compound	case	method	remark	result
hydroxyl-terminated α-Al2O3(0001) at a bridging OH coverage of 15.3 nm⁻²	surface O atom (bonded to H and 2 Al, and to Ni of the adsorbate; donating 2 H bonds to O; level with the adsorbate-free surface's top heavy atom; one of 2 alike) beside the adsorbed product of the step O-H* + NiCp2 → O-Ni(C5H5)* + CpH, θ = 0.73 nm⁻²	r2SCAN+rVV10	the product may have lower forms	d_O-H 0.98 Å; shortest O–Al bond length 1.83 Å; O-Al bond length (max) 2.03 Å; substrate–adsorbate bond distance d(O–Ni) 2.11 Å; r(H···O) of the shortest donated H-bond 1.98 Å
hydroxylated (0001) slab of hexagonal La2O3 (OH coverage: 10.0 nm⁻²)	surface O atom (bonded to H and 2 La, and to C of the adsorbate; 0.3 Å above the adsorbate-free surface's top heavy atom) beside intact adsorbed acetic acid, θ = 0.83 nm⁻²	r2SCAN+rVV10	one of several forms of this termination; the surface is metastable, as it has a lower form; at best metastable, as a reacted form is lower; a bond of the surface opens	d_O-H 0.96 Å; shortest O–La bond length 2.73 Å; O-La bond length (max) 2.79 Å; substrate–adsorbate bond distance d(O–C) 1.54 Å
bare (100) face of TiN	O atom (in OH; bonded to H, and to Ti of the surface) of the adsorbed product of the step H2O → OH* + H* (H2O dissociates at a bond to H), θ = 0.86 nm⁻²	r2SCAN+rVV10	the product may have lower forms	d_O-H 0.97 Å; bond length between adsorbate O and surface Ti 1.83 Å; vertical offset Δz from the highest non-H atom of the pre-adsorption surface 2.0 Å
amorphous Ta2O5 with 4.7 OH per nm²	surface O atom (bonded to H and Ta, and to Hf of the adsorbate; level with the adsorbate-free surface's top heavy atom) beside reacted Hf(NMe2)4 (turned into C8H26HfN4 (with H2 from the slab, on O)), coverage 0.79 per nm²	r2SCAN+rVV10	one small patch, and a learned potential made the glass; the surface is metastable, as it has a lower form; other products may be lower	d_O-H 0.96 Å; d_O-Ta 2.10 Å; substrate–adsorbate bond distance d(O–Hf) 2.30 Å
(101)-oriented α-cristobalite SiO2 with a single-silanol surface concentration of 4.9 × 10¹⁴ cm⁻²	O atom (in C8H24N4O3Ta; bonded to H and O) of the adsorbed product of the step O-Ta(NMe2)4* + O3 → O-Ta(NMe2)3(NMeCH2-OOOH)* (earlier: Ta(NMe2)5 binds at O-H and loses NMe2 as HNMe2), θ = 0.61 nm⁻²	r2SCAN+rVV10	the product may have lower forms	d_O-H 0.97 Å; internuclear distance of the oxygen-oxygen bond 1.41 Å; vertical offset Δz from the highest non-H atom of the pre-adsorption surface 1.3 Å
OH/H-terminated Si0.5Ge0.5(100) (OH on Si and H on Ge of each dimer, alternating sides along the row)	surface O atom (bonded to H, and to Si of the adsorbate; accepting an H bond from O; 1.4 Å above the adsorbate-free surface's top heavy atom) beside reacted Si2H6 (split into SiH3 (on Si) and H4OSi (with OH from the slab, with no bond to the surface)), θ = 0.82 nm⁻²	r2SCAN+rVV10	one random arrangement of the alloy; other products may be lower	d_O-H 0.97 Å; substrate–adsorbate bond distance d(O–Si) 1.66 Å; acceptor···H separation in the H bond accepted from O–H 1.74 Å
Ge(100)-(2×1), with one OH and one H on each dimer, and every OH on the same side of the row	surface O atom (bonded to H, and to Si of the adsorbate; accepting an H bond from O; 0.4 Å above the adsorbate-free surface's top heavy atom) beside reacted Si2H6 (split into H3OSi (with OH from the slab, on Ge) and H4Si (with no bond to the surface)), coverage 0.78 per nm²	r2SCAN+rVV10	other products may be lower	d_O-H 0.96 Å; substrate–adsorbate bond distance d(O–Si) 1.67 Å; acceptor···H separation in the H bond accepted from O–H 1.94 Å
hydroxylated monoclinic ZrO2 (001) facet with 7.5 μ-OH groups per nm²	surface O atom (bonded to H and 2 Zr, and to Ta of the adsorbate; 0.1 Å above the adsorbate-free surface's top heavy atom) beside the adsorbed product of the step O-H* + Ta(NtBu)(NEt2)3 → O-Ta(NtBu)(NEt2)2* + HNEt2, θ = 0.93 nm⁻²	r2SCAN+rVV10	the product may have lower forms	d_O-H 0.96 Å; shortest O–Zr bond length 2.19 Å; O-Zr bond length (max) 2.38 Å; substrate–adsorbate bond distance d(O–Ta) 2.17 Å